a-GaZnO (Ga:Zn = 1:5), Zn atom (bonded to 4 O at 1.84 to 2.09 Å), non-defective cell, melt-quench realization 5 by HSE06 on r2SCAN geometries (remark: such values missed their lab check; a learned potential made the glass) → ⁶⁷Zn NMR quadrupolar coupling parameter C_Q -30.7 MHz
a-GaZnO (Ga:Zn = 1:2), Zn atom (bonded to 4 O at 1.95 to 2.11 Å), non-defective cell, melt-quench realization 5 by DFT-r2SCAN (remark: such values missed their lab check; a learned potential made the glass) → ⁶⁷Zn NMR quadrupolar coupling parameter C_Q 19.5 MHz, quadrupolar asymmetry parameter ηQ 0.64
amorphous In-Ga-Zn oxide (In:Ga:Zn = 2:1:3), Zn atom (bonded to 3 O at 1.86 to 2.01 Å), defect-free, quenched sample 3 by HSE06 on r2SCAN geometries (remark: such values missed their lab check; a learned potential made the glass) → ⁶⁷Zn NMR quadrupolar coupling parameter C_Q 47.0 MHz
a-InZnO (In:Zn = 2:1), Zn atom (bonded to 4 O at 1.94 to 2.18 Å), non-defective cell, melt-quench realization 6 by HSE06 on r2SCAN geometries (remark: such values missed their lab check; a learned potential made the glass) → ⁶⁷Zn NMR quadrupolar coupling parameter C_Q 27.9 MHz